C4H11NO2Te in Pmn21, at 3 GPa; HSE06+D3(BJ); calculated band gap 3.83 eV
Co3AlNi4 in P2/m, in the Co3CuNi4 lattice; GGA-PBEsol; calculated band gap 0.00 eV
Hf2TaSe6 in R-3, +1.6% biaxial strain in the (0001) plane; HSE06+D3(BJ); calculated band gap 0.00 eV
ScNiCuAl in P-3m1; r2SCAN+rVV10; calculated band gap 0.00 eV
Ag5NiSn2 in R3m, in the Cu5NiSn2 lattice; DFT-LDA; calculated band gap 0.00 eV
Au8Ag3 in C2/m, -1.5% biaxial strain in the (001) plane; r2SCAN meta-GGA; calculated band gap 0.00 eV
MgBeMn2Te4 in Cm; HSE06 hybrid DFT; calculated band gap 2.52 eV
L12 VCo3, +3% (111) biaxial strain; GGA-PBEsol; calculated band gap 0.00 eV
CdZn5Se4Te2 in P31m, on the lattice of MgZn5Se4Te2; mTASK; calculated band gap 2.47 eV
Fr2NaLiSe2 in P-4m2, -3% uniaxial strain parallel to [100]; r2SCAN+rVV10; calculated band gap 2.28 eV
Rb2AgTlF6 in C2/m; M08-SO; calculated band gap 5.94 eV
C22H12S4 in P-1, at 4 GPa; RS-DDH; calculated band gap 2.39 eV
ZnRhTe in F-43m; GGA-PBEsol; calculated band gap 0.00 eV
K3Na2AuO2Te in P-4m2, (001) plane strained biaxially by +2%, remaining dimensions unchanged; DFT-LDA; calculated band gap 1.46 eV
Hf2MoSe6 in C2/m; HSE06 hybrid DFT; calculated band gap 0.00 eV
AuCuBr6 in R-3; HSE06 hybrid DFT; calculated band gap 0.31 eV
La4RhAg3 in Pmm2, (100) plane strained biaxially by -2.25%, remaining dimensions unchanged; HSE06 hybrid DFT; calculated band gap 0.00 eV
C8H18N2O4 in C2/m, 4.5 GPa; rVV10; calculated band gap 4.52 eV
Sc2InO in R-3m, 1.5 GPa; GGA-PBEsol; calculated band gap 0.00 eV
Ir2Rh4Al3Ge3 in Pmmm; HSE06 hybrid DFT; calculated band gap 0.00 eV
Cs4ZnCdSb2H2 in Pm; r2SCAN meta-GGA; calculated band gap 1.57 eV
CoNb6 in I4/mmm, +1.5% uniaxial strain along [001]; WC; calculated band gap 0.00 eV
Cu2CdSnS4 in C2; TASK; calculated band gap 0.67 eV; vs observed: Cu2CdSnS4 (tetragonal, I-42m): band gap 1.38 eV
Ba2SrRhSe6 in Fm-3m; PBEsol+SOC; calculated band gap 0.00 eV